Computed values

Compound  Symmetry  Method  Result
cubic Mn21Mo2C6  Fm-3m, no. 225  DFT (r2SCAN)  states at the Fermi level per eV per atom of its element (Mo 4d) 0.37; states at the Fermi level per eV per atom of its element (Mn 3d) 0.48; states at the Fermi level per eV per atom of its element (C 2p) 0.080
La2Zn3InAl4  P-4m2  DFT (r2SCAN)  states at the Fermi level per eV per atom of its element (La 5d) 0.44; states at the Fermi level per eV per atom of its element (La 4f) 0.083; states at the Fermi level per eV per atom of its element (Zn 3d) 0.009; states at the Fermi level per eV per atom of its element (In 5s) 0.019; states at the Fermi level per eV per atom of its element (In 5p) 0.12; states at the Fermi level per eV per atom of its element (Al 3p) 0.20